crystal; space group; case; theory; remark; result
wurtzite GaN containing 33.3 at.% scandium relative to total cations; -; (0001) film, equibiaxial strain -1%, one SQS realization (Ga32Sc16N48), single polarization domain; r²SCAN; the same calculation in r2SCAN+rVV10 missed its lab check; piezoelectric constant d33,f of a clamped film (along its normal) 5.05 pm/V
gas-phase dissociative ionization e⁻ + nBuNH2 → nBu⁺ (rearranged) + NH2 + 2 e⁻; -; parent molecule: butylamine; CCSD(T)//ωB97X-D3(BJ); -; thermochemical threshold energy at 0 K 10.72 eV
HfF4(100) facet; -; ligand transfer F* + GeCl4 → Cl* + GeFCl3, which hands Cl to a top Hf atom (originally bonded to 6 F), 1.52 nm^2 surface supercell; r²SCAN+rVV10; -; "Bader charge of the reacting Hf atom at the transition state 2.90 e; Bader charge of the reacting F atom at the transition state -0.74 e; Bader charge of the reacting Ge atom at the transition state 2.02 e; Bader charge of the reacting Cl atom at the transition state -0.55 e"
the gas-phase ion-pair formation e⁻ + C2HF5 → C2F5⁺ + H⁻ + e⁻; -; parent molecule: pentafluoroethane; B2GP-PLYP-D3(BJ)//ωB97X-D3(BJ); not checked against measurements; thermochemical threshold energy at 0 K 13.07 eV
one Rh atom on a free-standing 1H-TaS2 monolayer with a top-bottom S vacancy pair at the closest possible separation; -; -; rev-vdW-DF2; "not checked against measurements; leaving the opening costs more"; barrier to pass through the sheet from where it lands 1.56 eV
(0001)-cut slab of B4 (wurtzite, P63mc) GaN with 6 cationic layers and vacuum on both sides; -; adsorption of NH2⁻ at the positive polar face and H⁺ at the opposite face, each at an areal density of 3 per 35 Å², 2×2 cell; r²SCAN+rVV10; "not checked against measurements; sensitive to the arrangement of H; the k-mesh can miss a band edge"; "ionisation energy (polarization's positive face) 5.65 eV; ionisation energy (polarization's negative face) 4.23 eV; electron affinity (polarization's positive face) 3.34 eV; electron affinity (polarization's negative face) 1.91 eV; calculated band gap (counting any surface states) 2.32 eV"
wurtzite InN; P63mc; F on N's site, charge +2, no free-carrier scattering, averaged over directions; PBEsol (partly with r²SCAN force constants) + T-matrix and Boltzmann transport; "the same calculation in r2SCAN missed its lab check on dopants that give free carriers; the defect's scattering is probably a little low; the host's gap nearly or wholly closes in this functional"; "threshold defect concentration (lowering the lattice thermal conductivity at 300 K by 10%) 5.6e+18 cm⁻³; threshold defect concentration (lowering the lattice thermal conductivity at 300 K by 50%) 8.2e+19 cm⁻³"
Pd5InAs; P4/mmm, tetragonal; r²SCAN geometry; LAK; -; "ballistic conductance per area (across the (001) plane) 0.271 ×10¹⁵ S/m²; ballistic conductance per area (across the (100) plane) 0.218 ×10¹⁵ S/m²; ballistic conductance per area (across the (110) plane) 0.230 ×10¹⁵ S/m²; ballistic conductance per area (across the (101) plane) 0.236 ×10¹⁵ S/m²; ballistic conductance per area (across the (111) plane) 0.232 ×10¹⁵ S/m²"
dissociative electron ionisation of an isolated InFBr molecule giving neutral InF, Br⁺ and 2 outgoing electrons; -; -; ωB97M-V//ωB97X-D3(BJ); not checked against measurements; thermochemical threshold energy at 0 K 12.91 eV
amorphous Si3N4 with 4.3 NH2 and 4.3 NH per 100 Å² of surface; -; "reaction [C6H4N3]* + MoCl5 → Cl* + [C6H4N3]MoCl4 at a full inhibitor layer of benzotriazole (bound by benzotriazole + NH2* → C6H4N3* + NH3; 3.4 per nm²), less one molecule per cell,, 10 Pa gas pressure, 1.16 nm² cell"; transition-state theory on rev-vdW-DF2//r²SCAN+rVV10; "not checked against measurements; its edge-sharing tetrahedra may be unusually reactive; one patch of a glass that a learned potential made; the slab has a lower form; with estimated vibrations"; log10 of the rate constant of the reaction from the adsorbed state in s⁻¹ (400 °C) 5.7
4H-SiC; -; boron on the silicon site adjacent to the carbon vacancy (B(Si)–V(C)), most stable geometry for each charge state; HSE06; not checked against measurements; "relaxation volume (charge 0) -6.6 Å³; slope of the formation energy with tensile biaxial strain in the (001) plane (charge 0) 237 meV/%; slope of the formation energy with tensile strain under uniaxial stress along [100] (charge 0, minimum over orientations) 34 meV/%; slope of the formation energy with tensile strain under uniaxial stress along [100] (charge 0, maximum over orientations) 214 meV/%"
ordered Mg0.75Cd0.25; P63/mmc, hexagonal; r²SCAN geometry; PBEsol + Boltzmann transport with a constant relaxation time; the same calculation in r2SCAN missed its lab check on Hall coefficients for a constant mean free path; "ordinary weak-field Hall coefficient at 295 K (negative if electron-like) (field along a) 1.89 ×10⁻¹⁰ m³/C; ordinary weak-field Hall coefficient at 295 K (negative if electron-like) (field along c) 1.81 ×10⁻¹⁰ m³/C; ordinary weak-field Hall coefficient at 295 K (negative if electron-like) (averaged over directions) 1.86 ×10⁻¹⁰ m³/C"
gas-phase ion-pair formation e⁻ + CoCp(PH3) → Co(PH3)⁺ + Cp⁻ + e⁻; -; -; B2GP-PLYP-D3(BJ)//ωB97X-D3(BJ); not checked against measurements; thermochemical threshold energy at 0 K 7.99 eV
W; Im-3m; Mo on W's site; RPBE on r²SCAN geometries; not checked against measurements; solution energy (against bulk Mo) -0.01 eV
Cu(100), with half a layer of Cl in fourfold hollows (c(2×2)); -; reaction Cl* + H2 → H* + HCl, simulation cell cross-section 1.01 nm²; r²SCAN+rVV10; not checked against measurements; "reaction energy (from the separated reactants to the adsorbed products) 0.90 eV; reaction energy (from the separated reactants to the separated products) 1.08 eV; desorption energy of the gaseous product 0.18 eV"
hydroxylated hexagonal La2O3(0001) (10.0 OH/nm²); -; reaction HfCl4 → HfCl3* + Cl*, 10 Pa gas pressure, 1.20 nm² cell; transition-state theory on r²SCAN+rVV10; "this method missed its lab check on sticking probabilities; includes a rearrangement of the surface; other bonds change too; the product can fall back, so it assumes a further step that takes 1 s; the slab has a lower form; the surface has many forms, and lower ones may exist"; "log10 of the net rate per site in s⁻¹, ignoring competing reactions (150 °C) 3.3; log10 of the net rate per site in s⁻¹, ignoring competing reactions (250 °C) 3.0; log10 of the net rate per site in s⁻¹, ignoring competing reactions (350 °C) 2.7; log10 of the net rate per site in s⁻¹, ignoring competing reactions (450 °C) 2.5"
an O vacancy with added H near the interface of amorphous HfO2 on amorphous InGa3Zn2O8; -; 2.0 Å into the amorphous HfO2 from interface 1; HISS; "one site in one model; shallow levels aren't counted; the passivant doesn't stay bonded at the defect; includes a wider rearrangement of the stack"; stable charge across the gap of amorphous InGa3Zn2O8 3 e
α-cristobalite SiO2(101) with 4.9 single silanols per nm²; -; "band of the Si-O stretch of OH bonded to Si (mixed with the motion of the slab's own bonds; the higher in wavenumber of 2 such; one mode per cell) at the reacting site before the step O-Hf(C5H5)(NMe2)2* → O-HfH(C5H5)(NMe2)* + MeN=CH2 (earlier: HfCp(NMe2)3 binds at O-H and loses NMe2 as HNMe2), 1.6 nm² cell"; PBEsol; "not checked against measurements; rough, from few k-points"; infrared intensity (per cell, summed over both in-plane directions) 150 km/mol
t-ZrO2 (100) slab in vacuum (P42/nmc, 8 cation layers); -; 3.6 × 3.6 × 5.2 Å cell setting, -1.5% equibiaxial strain, adsorbate-free; LDA on r²SCAN+rVV10 geometries; "not checked against measurements; the film left that phase as it relaxed, and what it became depends on the search"; "excess energy per surface area (mean of both faces, relative to the equally strained crystal) 1.492 J/m²; energy relative to the bulk monoclinic (P21/c) phase without strain 464.7 meV per cation; magnitude of the difference between its faces' vacuum levels 0.00 eV"
vacuum-separated HfO2 (011) slab containing 8 cation layers and constructed from the monoclinic structure (space group P21/c); -; 37 Å² surface cell, 3 H2O added to each of the top and bottom faces; one-shot HSE06 on r²SCAN+rVV10 orbitals and geometries; "not checked against measurements; sensitive to the arrangement of H; the k-mesh can miss a band edge"; "ionisation energy (mean of both faces) 6.67 eV; electron affinity (mean of both faces) 0.80 eV; calculated band gap (counting any surface states) 5.88 eV"
gas-phase reaction GaMe2Ph → GaMe2 + Ph; -; -; PBE0-D3(BJ); not checked against measurements; "bond dissociation enthalpy at 298 K 352.0 kJ/mol; reaction entropy at 298 K and 1 bar 177 J/(mol K)"
clean TiN(100) surface; -; reaction HfCp(NMe2)3 → Hf(C5H5)(NMe2)2* + NMe2* (HfCp(NMe2)3 = (cyclopentadienyl)tris(dimethylamido)hafnium), simulation cell cross-section 1.16 nm²; optB88-vdW//r²SCAN+rVV10; "r2SCAN+rVV10 missed its lab check on barriers; a higher saddle may lie on the way; crowded by its periodic images"; "activation barrier (from the adsorbed state) 0.89 eV; transition-state energy (relative to the separated reactants) -1.06 eV"
InGaZnO4 (amorphous); -; "O atom (bonded to 2 In and 1 Ga; 3.20 Å from the defect) at interstitial H (charge -1; as H on metal; nearest metals Ga at 1.8 Å, In at 1.9 Å, Ga at 2.7 Å, Zn at 3.0 Å and In at 3.1 Å)"; r²SCAN; "not checked against measurements; a learned potential made the glass; usually not the lowest form at this charge; without the cell's charged background, about 0.2 eV higher per unit of positive charge; with the core hole its sign may differ"; "initial-state O 1s binding-energy shift (relative to its element's mean in the defect-free film) -0.36 eV; initial-state O 1s binding-energy shift (relative to the same atom without the defect) -0.02 eV"
O-doped wurtzite Al0.75Sc0.25N with O on 6.25% of anion sites and charge-compensating vacancies on 2.08% of cation sites; -; (0001) film, biaxial strain ε = +1%, one quasi-random cation arrangement in an Al35Sc12N45O3 cell; r²SCAN+rVV10; -; "mean Bader charge of Al 2.50 e; mean Bader charge of Sc 1.91 e; mean Bader charge of N -2.34 e; mean Bader charge of O -1.60 e"